First-principles data

compound & symmetry & system & method & average nearest-neighbor distance [Å] & distance between the top and bottom atomic planes of the slab [Å] & minimum nearest-neighbour distance [Å] \\
\hline
VMoW$_{2}$O$_{8}$ & Cmmm, No. 65 & (010) surface plane, film 3.4 angstroms in thickness & DFT (r2SCAN) & 1.941 & 2.549 & 1.910 \\
Cs2PuO2Cl4 & C2/m & (001) surface, 17.7 Å film & DFT (PBEsol) & 2.508 & 14.85 & 1.750 \\
Ni & Fm$\bar{3}$m, No. 225 & (110) surface plane, film 4.9 angstroms in thickness & DFT (PBEsol) & 2.383 & 3.478 & 2.383 \\
In$_{2}$CuNi$_{2}$ & P3m1, No. 156 & (11$\bar{2}$0) surface plane, film 8.4 angstroms in thickness & DFT (r2SCAN) & 2.491 & 6.989 & 2.440 \\